{"formula": "MgGe₂O₅", "sg": "P1̄, triclinic", "xc": "GW (G₀W₀@HSE06)", "computed minimum direct energy gap [eV]": 5.840}
{"formula": "SnIn₂F₆", "sg": "C2/m, monoclinic", "xc": "WC", "harmonic average of the effective mass of holes over crystal directions [m₀]": 1.230}
{"formula": "CuO", "sg": "P4₂/mmc, tetragonal", "lab value": "CuO (C2/c): density = 6.4 g/cm³ (293 to 298 K)", "xc": "r²SCAN", "a-axis lattice constant [angstrom]": 2.899, "lattice parameter c [angstrom]": 5.135, "crystallographic density D_x [g/cm^3]": 6.120, "average nearest-neighbor distance ⟨d_NN⟩ [angstrom]": 1.936, "smallest first-neighbour distance of copper [angstrom]": 1.936, "first-shell Cu bond distance (max.) [angstrom]": 1.936}
{"formula": "L10 AuCu", "sg": "P4/mmm", "case": "-1.5% biaxial strain in the (100) plane", "xc": "optB88-vdW", "density of states within about 0.2 eV of the Fermi energy [states/eV per atom]": 0.306, "Fermi velocity averaged over the Fermi surface [10⁵ m/s]": 11.08, "strain energy [meV/atom]": 2.981, "average in-plane stress (tensile positive) [GPa]": -1.451}
{"formula": "CO₂", "sg": "P4₂/mnm, tetragonal", "case": "under an applied pressure of 4 GPa", "xc": "HSE", "computed minimum direct energy gap [eV]": 9.261}
{"formula": "TiWSi₃C₅", "sg": "P3m1, trigonal", "xc": "LDA", "density of states within about 0.2 eV of the Fermi energy [states/eV per atom]": 0.339}
{"formula": "Cr₂CaS₄", "sg": "P2/m, monoclinic", "case": "FM configuration", "xc": "LDA+U", "largest local spin magnetic moment μ_spin [μB]": 2.869}
{"formula": "IrAg₂SrF₈", "sg": "P2/m, monoclinic", "xc": "optPBE-vdW", "computed band gap E_g [eV]": 0.00}